Computed values

Calculations on a free-standing (001) film of 6 cation layers cut from monoclinic (P21/c) HfO2 (2×1 cell, bare, doped with 2 Lu for Hf and 1 O vacancy per 53 Å² cell, dopants in the middle layers) with r²SCAN+rVV10 (remark: not checked against measurements) yield a mean Lu ECoN of 6.3, an average nearest-neighbor bond length of Lu of 2.203 Å, a mean Lu Bader charge of 2.12 e, a shortest interatomic distance d(Lu–Lu) of 4.42 Å, a minimum Lu–oxygen vacancy separation of 2.14 Å and a mean change in the vectors of bonds distant from the dopant sites of 0.05 Å.